baddeleyite (ZrO2), complex formed by substitutional Hf on the Zr site and substitutional Cl on the O site (Hf_{Zr}–Cl_{O}), charge +1, on the O site with 3 Zr at 2.05 to 2.16 Å, atom: O with 1 Hf at 2.03 Å and 3 Zr at 2.16 to 2.29 Å, 2.0 Å from the defect by PBEsol ΔSCF on r2SCAN geometries (remark: such values missed their lab check) => O 1s BE shift referenced to the same crystallographic site in the pristine host 0.59 eV, O 1s core-level binding energy shift relative to the average over O sites in the perfect crystal 0.81 eV
monoclinic-phase (001) HfO2 on top of a-SiO2, O atom (bonded to 1 H at 0.98 Å and 2 Hf at 2.04 to 2.17 Å; bonded to the added H; 0.7 Å into the monoclinic HfO2 from the interface) at interstitial H (charge +1; 0.2 Å into the monoclinic HfO2 from the interface) in a stack by r2SCAN ΔSCF on HSE06 geometries (remark: atoms' shifts narrowly missed their lab check; one small model of the interface) => E_B(O 1s, with defect) − E_B(O 1s, same atom without defect) 2.29 eV
amorphous mixed oxide of indium, gallium and zinc in the atomic proportions 2:3:1, O atom (neighbours Ga at 1.82 Å (which has 4 O), Ga at 1.88 Å (4 O), In at 2.23 Å (6 O); 1.76 Å from the defect) at an O vacancy (charge +2; the missing O was bonded to 1 In and 2 Ga; nearest metals Ga at 1.9 Å, Ga at 2.3 Å, In at 2.5 Å, In at 3.0 Å and Ga at 3.2 Å) by LAK ΔSCF on r2SCAN geometries (remark: not checked against measurements; a learned potential made the glass; without the cell's charged background, about 0.2 eV higher per unit of positive charge) => oxygen 1s core-level binding energy minus its mean value in the film without defects 0.93 eV
amorphous mixed oxide of indium, gallium and zinc in the atomic proportions 1:4:1, O atom (neighbours Ga at 1.91 Å (which has 5 O), Zn at 2.12 Å (4 O), In at 2.12 Å (5 O), In at 2.37 Å (6 O); 2.41 Å from the defect) at an O vacancy (charge +2; the missing O was bonded to 2 Ga and 1 Zn; nearest metals Ga at 1.9 Å, Zn at 2.1 Å, Ga at 2.6 Å, Ga at 3.4 Å and Ga at 3.4 Å) by LAK ΔSCF on r2SCAN geometries (remark: not checked against measurements; a learned potential made the glass; includes a lasting rearrangement of the glass; without the cell's charged background, about 0.2 eV higher per unit of positive charge) => oxygen 1s core-level binding energy minus its mean value in the film without defects -0.11 eV
amorphous SiO2 bearing 4.1 OH groups per square nanometer, O atom (in C2H7O2Si; bonded to C and Si; accepting an H bond from O) of the adsorbed product of the step O-SiMe(OMe)2* + H2O → O-SiMe(OH)(OMe)* + MeOH (earlier: SiMe(OMe)3 binds at O-H and loses OMe as MeOH), coverage = 0.69/nm2 by r2SCAN ΔSCF on r2SCAN+rVV10 geometries (remark: not checked against measurements; one small patch, and a learned potential made the glass; the surface is metastable, as it has a lower form; the product may have lower forms) => core-level O 1s binding-energy shift (relative to O bonded to C and Si in gaseous SiMe(OMe)3) 0.38 eV, initial-state part of the O 1s shift (relative to O bonded to C and Si in gaseous SiMe(OMe)3) 1.14 eV, final-state (screening) part of the O 1s shift (relative to O bonded to C and Si in gaseous SiMe(OMe)3) -0.76 eV
MgO (space group Fm-3m), B on Mg's site next to B on Mg's site, charge 0, atom: O with 1 B at 1.49 Å and 4 Mg at 1.98 to 2.29 Å, 1.5 Å from the defect by PBEsol ΔSCF on r2SCAN geometries (remark: such values missed their lab check) => O 1s BE shift vs. pristine crystal 0.64 eV
amorphous InGaZnO4, O atom (neighbours Ga at 1.86 Å (which has 4 O), Zn at 2.05 Å (5 O), Zn at 2.06 Å (4 O), In at 2.20 Å (5 O); 2.38 Å from the defect) at an O vacancy with one H 2.7 Å away (charge -1; as H on metal; the missing O was bonded to 1 In and 2 Zn; the metals nearest to the vacant site are Zn at 1.2 Å, Zn at 1.8 Å, In at 2.3 Å, Ga at 2.9 Å and Ga at 2.9 Å) by HSE06 ΔSCF on r2SCAN geometries (remark: not checked against measurements; a learned potential made the glass; metals trap two of the electrons, and in HSE06 such forms are almost never as stable as charge +1; without the cell's charged background, about 0.2 eV higher per unit of positive charge) => oxygen 1s core-level binding energy minus its mean value in the film without defects 0.26 eV
amorphous In-Ga-Zn oxide (In:Ga:Zn = 2:1:3), O atom (of a hydroxyl; neighbours Zn at 2.06 Å (which has 4 O), In at 2.28 Å (5 O), In at 2.38 Å (5 O); H at 0.981 Å; 0.98 Å from the defect) at interstitial H (charge +1; as a hydroxyl; nearest metals Zn at 2.4 Å, In at 2.7 Å, In at 2.7 Å, Zn at 2.9 Å and Zn at 3.0 Å) by r2SCAN ΔSCF (remark: a learned potential made the glass; without the cell's charged background, about 0.2 eV higher per unit of positive charge) => oxygen 1s core-level binding energy minus its mean value in the film without defects 1.48 eV
amorphous Ga-Zn oxide (Ga:Zn = 1:2), O atom (neighbours Ga at 1.88 Å (which has 4 O), Ga at 1.88 Å (4 O), Zn at 2.04 Å (3 O); 3.13 Å from the defect) at an O vacancy with one H 2.4 Å away (charge -1; as H on metal; the missing O was bonded to 1 Ga and 3 Zn; the metals nearest to the vacant site are Zn at 1.6 Å, Ga at 1.8 Å, Zn at 2.0 Å, Zn at 2.5 Å and Zn at 3.5 Å) by LAK ΔSCF on r2SCAN geometries (remark: not checked against measurements; a learned potential made the glass; metals trap two of the electrons, and in HSE06 such forms are almost never as stable as charge +1; without the cell's charged background, about 0.2 eV higher per unit of positive charge) => oxygen 1s core-level binding energy minus its mean value in the film without defects -0.28 eV
a-Ga-Zn-O (cation ratio Ga:Zn = 1:1), O atom (neighbours Ga at 1.80 Å (which has 4 O), Ga at 1.89 Å (5 O), Zn at 1.99 Å (5 O); 2.7 Å from the defect) at interstitial H (charge -1; as H on metal; nearest metals Ga at 1.6 Å, Ga at 2.5 Å, Zn at 2.7 Å, Ga at 2.8 Å and Zn at 3.0 Å) by r2SCAN ΔSCF (remark: not checked against measurements; a learned potential made the glass; usually not the lowest form at this charge; includes a lasting rearrangement of the glass; without the cell's charged background, about 0.2 eV higher per unit of positive charge) => oxygen 1s core-level binding energy minus its mean value in the film without defects -0.71 eV
a-In-Ga-O (cation ratio In:Ga = 1:2), O atom (of a hydroxyl; neighbours Ga at 1.90 Å (which has 3 O), Ga at 1.94 Å (5 O); H at 0.973 Å; 0.97 Å from the defect) at interstitial H (charge -1; as a hydroxyl; nearest metals Ga at 2.5 Å, Ga at 2.6 Å, In at 2.8 Å, In at 3.0 Å and In at 3.1 Å) by r2SCAN ΔSCF (remark: a learned potential made the glass; metals trap two of the electrons, and in HSE06 such forms are almost never as stable as charge +1; includes a lasting rearrangement of the glass; without the cell's charged background, about 0.2 eV higher per unit of positive charge) => oxygen 1s core-level binding energy minus its mean value in the film without defects 1.18 eV
HfO2 on (001) silicon, O atom (bonded to 1 H at 0.96 Å and 2 Hf at 2.13 to 2.18 Å; bonded to the added H; 2.3 Å into the amorphous HfO2 from the interface) at an O vacancy with added H (charge +1; 1.7 Å into the amorphous HfO2 from the interface) in a stack by r2SCAN ΔSCF on HSE06 geometries (remark: atoms' shifts narrowly missed their lab check; one small model of the interface; atoms move off their sites; the passivant doesn't stay bonded at the defect) => E_B(O 1s, with defect) − E_B(O 1s, same atom without defect) 2.43 eV